| Compound | Symmetry | Case | Method | Result |
|---|---|---|---|---|
| BiRhBr6 | - | neutral Bi vacancy in a sheet, 32-atom cell | DFT-PBEsol | M_tot per cell 3 μB; largest local magnetic moment (spin contribution) 0.337 μB |
| Ca2LaIr | Pnma | (100) surface, 7.5 Å film | HSEsol | calculated band-gap energy 0.00 eV |
| Ag₂Au₆Ge | Cmmm, orthorhombic | (010) facet, film thickness 7.0 Å | HISS | calculated band-gap energy 0.00 eV |
| Ac₂MnO₂Se₂ | P1̄, triclinic | Seᵢ×, 28-atom simulation cell, with respect to the elemental phases | DFT-PBEsol | formation energy 1.37 eV |
| CN₃Nb₃Ti | Pm3̄m, cubic | V_{C}×, 32 atoms/cell | PBEsol+DMFT | largest long-lived d-shell local moment in the paramagnetic state 0.098 μB; largest unscreened (instantaneous) d-shell local moment 1.631 μB |
| HfSTe | - | Sn substituting for Hf (12-fold site) in a sheet, 1 in 12 | DFT-r2SCAN | lattice constant a 3.789 Å; lattice parameter b 6.641 Å; out-of-plane distance between the outermost atoms 3.772 Å; doped-site bond distance d_avg, averaged over the 2 nearest neighbours 2.693 Å; relative change in area per atom 1.216 % |
| Ta16Nb4C15S | Cm | - | r²SCAN+SOC | electronic density of states near the Fermi level (within about 0.4 eV) 0.337 states/eV per atom |
| Ge₂PtTi | Pmc2₁, orthorhombic | (010) facet, film thickness 19.3 Å | DFT-PBEsol | WF 4.88 eV |
| HfIr₂Mg | P4/mmm, tetragonal | Zn_{Mg}, on 1 of 8 sublattice sites | r²SCAN+rVV10 | calculated energy of the lowest unoccupied state relative to the highest occupied state 0.000 eV |
| AuKMgSe₂ | P2/c, monoclinic | V_{K}×, 30 atoms/cell | DFT-r2SCAN | calculated largest spacing between adjacent energy levels near the Fermi level 2.610 eV; calculated energy of the lowest unoccupied state relative to the highest occupied state 0.000 eV |
| Hf₂In₂TiZr₃ | Fmmm, orthorhombic | - | DFT-r2SCAN | volume per atom 21.3 Å^3/atom |
| ScZn₃Zr₁₂ | P4/mmm, tetragonal | - | DFT-HSE06 | electronic density of states near the Fermi level (within about 0.4 eV) 0.825 states/eV per atom |